Computed values

Q: What does r2SCAN+rVV10 with HSE06 band edges give for a film of SrAgP(10-10) on AlInP2(112) [zincblende (110)], lattice match 2?
A: The valence band offset ΔEv (positive if lower in the substrate) is 1.06 eV and the conduction band offset ΔEc (positive if lower in the substrate) is -0.186 eV.

Q: What does r2SCAN+rVV10 with HSE06 band edges give for a film of ZnGeN2(010) on AlN(11-20)?
A: The valence band offset ΔEv (positive if lower in the substrate) is 0.796 eV and the conduction band offset ΔEc (positive if lower in the substrate) is -1.58 eV.

Q: What does r2SCAN+rVV10 with HSE06 band edges give for P21/m Zn3Mo2O9(10-2) on P42/mnm TiO2(110), fit 2?
A: The valence band offset ΔEv (positive if lower in the substrate) is 0.424 eV and the conduction band offset ΔEc (positive if lower in the substrate) is 1.45 eV.

Task: estimate the r2SCAN+rVV10 with HSE06 band edges result for a film of Sr2ZnN2(001) on Ca4Al6O13(100).
Answer: valence band offset ΔEv (positive if lower in the substrate) 3.78 eV and conduction band offset ΔEc (positive if lower in the substrate) -0.200 eV

Task: estimate the r2SCAN+rVV10 with HSE06 band edges result for Pnma LaYO3(001) on F-43m CdSe(110).
Answer: valence band offset ΔEv (positive if lower in the substrate) -0.838 eV and conduction band offset ΔEc (positive if lower in the substrate) 4.13 eV

Q: What does r2SCAN+rVV10 with HSE06 band edges give for a film of Tl2PtCl6(100) on ZnWO4(010)?
A: The valence band offset ΔEv (positive if lower in the substrate) is 0.911 eV and the conduction band offset ΔEc (positive if lower in the substrate) is -0.876 eV.

Task: estimate the r2SCAN+rVV10 with HSE06 band edges result for a film of SnO(001) on CeO2(110).
Answer: valence band offset ΔEv (positive if lower in the substrate) 1.82 eV and conduction band offset ΔEc (positive if lower in the substrate) -1.41 eV

Q: What does r2SCAN+rVV10 with HSE06 band edges give for P4/nmm LaOBr(001) on P63/mmc YCuO2(11-20)?
A: The valence band offset ΔEv (positive if lower in the substrate) is -2.88 eV and the conduction band offset ΔEc (positive if lower in the substrate) is -1.79 eV.

Q: What does r2SCAN+rVV10 with HSE06 band edges give for a film of Mg2Sn(110) on CuInS2(110)?
A: The valence band offset ΔEv (positive if lower in the substrate) is 0.956 eV and the conduction band offset ΔEc (positive if lower in the substrate) is -0.191 eV.

Task: estimate the r2SCAN+rVV10 with HSE06 band edges result for Pm-3m CsPbBr3(110) on F-43m GaAs(110).
Answer: valence band offset ΔEv (positive if lower in the substrate) -0.419 eV and conduction band offset ΔEc (positive if lower in the substrate) -0.703 eV

Q: What does r2SCAN+rVV10 with HSE06 band edges give for a film of BaS(100) on TaON(11-1)?
A: The valence band offset ΔEv (positive if lower in the substrate) is 0.648 eV and the conduction band offset ΔEc (positive if lower in the substrate) is 0.636 eV.

Task: estimate the r2SCAN+rVV10 with HSE06 band edges result for a film of tetragonal ZrO2(001) on ZnWO4(110).
Answer: valence band offset ΔEv (positive if lower in the substrate) -0.503 eV and conduction band offset ΔEc (positive if lower in the substrate) 0.841 eV